DFT results

crystal & space group & case & method & remark & result \\
\hline
Ti3Cu2O & P4132 & Ni substituting for Cu, 1 in 8 & HSE06 hybrid DFT & doubtful: it includes the strain energy of another functional's geometry & energy of substitution -0.43 eV \\
La2YNi2B2N3 & I4/mmm & (100) surface, 7.3 Å film & vdW-DF2 & - & D(E) averaged from about 0.2 eV below to about 0.2 eV above E$_{F}$ 0.524 states/eV per atom \\
BaCa2MgSnSiO8 & P3 & - & r2SCAN meta-GGA & doubtful: the cell and its end members may not have kept one structure & mixing enthalpy with respect to P$\bar{3}$ BaCa$_{2}$MgSi$_{2}$O$_{8}$ and P$\bar{3}$ BaCa$_{2}$MgSn$_{2}$O$_{8}$ 30.08 meV per atom \\
cubic Pt$_{3}$Al & - & - & WC & - & mean atomic volume 14.7 Å³/atom \\
Gd$_{2}$Ge$_{2}$O$_{7}$ (gadolinium pyrogermanate) & #12 & - & HSEsol & - & direction-averaged hole mass m$_{h}$ (harmonic mean) 2.054 m_e; largest on-site spin moment 6.926 μ_B \\
Pt$_{2}$SnBi(001) surface & #59 & 14.8 Å thick film & WC & - & calculated band-gap energy 0.00 eV \\
HfZrCu6 & Pmm2 & Fe substituting for Cu (site 3 of 4), 1 in 24 & HSE06 hybrid DFT & - & D(E) averaged from about 0.4 eV below to about 0.4 eV above E$_{F}$ 0.384 states/eV per atom \\
CoC$_{4}$N$_{2}$H$_{4}$Cl$_{2}$ & #65 & two-dimensional (2D) nanosheet, 3 layers thick & HISS & - & E$_{vac}$ − E$_{VBM}$ 6.97 eV \\
Ca$_{2}$Cu$_{3}$O$_{5}$(100) surface & #65 & 7.7 Å thick film & HSE06 hybrid DFT & - & D(E) averaged from about 0.2 eV below to about 0.2 eV above E$_{F}$ 0.303 states/eV per atom \\
AgBrCl & #11 & two-dimensional (2D) nanosheet, 2 layers thick & DFT-LDA & - & work function φ 6.71 eV \\
TaNbC(11$\bar{2}$0) surface & #156 & 7.8 Å thick film & r2SCAN meta-GGA & - & D(E) averaged from about 0.2 eV below to about 0.2 eV above E$_{F}$ 0.556 states/eV per atom \\
ordered Cs$_{0.4}$Li$_{0.6}$Br & #12 & $\mathrm{S_{Br}}$ (4-fold site), 1 out of 15 & r2SCAN+D3(BJ) & doubtful: it includes the strain energy of another functional's geometry & energy of substitution 2.90 eV \\
Sr$_{2}$HgAsSb(110) surface & #36 & 8.8 Å thick film & SCAN & - & calculated lowest direct bandgap 0.780 eV \\
MgYAgAu & I4/mmm & - & r2SCAN meta-GGA & - & v$_{t}$ (polycrystal) 1.922 km/s; elastic-constant Debye temperature T$_{D}$ 233.7 K \\
Zr2Nb2WC5 & Cm & - & r2SCAN meta-GGA & - & D(E) averaged from about 0.4 eV below to about 0.4 eV above E$_{F}$ 0.291 states/eV per atom \\
Ca$_{3}$MgC$_{6}$ & #6 & - & TASK & - & conduction-band effective mass 0.92 m_e \\
Li3BaTa4O12 & Im-3 & neutral O vacancy, 40-atom cell, from the pure elements & GGA-PBEsol & - & formation enthalpy 6.61 eV \\
BaAuGe & P-6m2 & - & GGA-PBEsol & - & D(E) averaged from about 0.2 eV below to about 0.2 eV above E$_{F}$ 0.843 states/eV per atom; average v$_{F}$ 3.535 10⁵ m/s \\
Ta3FeS6 & P6322 & Mn substituting for Fe, 1 in 4 & optPBE-vdW & doubtful: it includes the strain energy of another functional's geometry & energy of substitution -0.71 eV \\
Ta$_{3}$Mo(100) surface & #51 & 9.2 Å thick film & r2SCAN+SOC & doubtful: it includes the strain energy of another functional's geometry & γ$_{surf}$ 2.70 J/m² \\
ordered In$_{0.25}$Ga$_{0.25}$Al$_{0.5}$N(010) surface & #12 & 7.5 Å thick film & GGA-PBEsol & - & work function φ 4.55 eV \\
RhCoRu$_{2}$Ni$_{2}$ & #8 & - & r2SCAN meta-GGA & - & D(E) averaged from about 0.4 eV below to about 0.4 eV above E$_{F}$ 1.165 states/eV per atom; spin polarisation near the Fermi level -10.41 %; largest on-site spin moment 2.032 μ_B \\
WTi5C4Si2 & P3m1 & Ge substituting for Si (next to 6 Ti), 1 in 8 & PBEsol+DMFT & - & highest long-lived on-site d-electron moment in the paramagnetic (PM) phase 0.080 μ_B; largest unscreened (instantaneous) d-shell local moment 1.543 μ_B \\
NiC$_{4}$N$_{2}$H$_{8}$O$_{4}$ & #12 & two-dimensional (2D) nanosheet, 2 layers thick & r2SCAN+rVV10 & - & height difference Δz between the highest and lowest atoms 6.622 Å; average layer spacing d$_{avg}$ 4.140 Å \\
Cs$_{2}$BaCd$_{2}$Te$_{4}$(010) surface & #12 & 7.1 Å thick film & PBEsol+D3(BJ) & - & electron affinity 2.39 eV \\
Pb$_{4}$CdS$_{5}$(001) surface & #87 & 8.8 Å thick film & HISS & - & electron affinity 3.14 eV \\
Zr$_{2}$NbSi$_{2}$ & #127 & neutral $\mathrm{V_{Zr}}$, 30-atom cell, chemical potentials of the pure elements & GGA-PBEsol & - & formation enthalpy 4.93 eV \\
PtNi2Sn4 & R-3m & (0001) surface, 8.9 Å film & HSE06 hybrid DFT & - & work function φ 3.81 eV \\
ordered Hf$_{0.5}$Ti$_{0.5}$Ni & #166 & - & HSEsol & - & D(E) averaged from about 0.2 eV below to about 0.2 eV above E$_{F}$ 0.379 states/eV per atom; average v$_{F}$ 3.348 10⁵ m/s \\
Pt$_{6}$AuIn & #123 & neutral $\mathrm{C_{i}}$, supercell size: 32 atoms & r2SCAN meta-GGA & - & D(E) averaged from about 0.4 eV below to about 0.4 eV above E$_{F}$ 0.761 states/eV per atom \\
Co3O4 & Fd-3m & neutral O interstitial, 28-atom cell & HSE06 hybrid DFT & - & calculated maximum bandgap in the neighbourhood of the Fermi energy 3.001 eV; calculated energy gap between occupied and unoccupied states 3.001 eV; total spin magnetic moment of the cell 0.000 μ_B; largest on-site spin moment 2.531 μ_B \\
Ge$_{3}$Te$_{4}$(001) surface & #12 & 12.4 Å thick film & GGA-PBEsol & - & D(E) averaged from about 0.2 eV below to about 0.2 eV above E$_{F}$ 0.359 states/eV per atom \\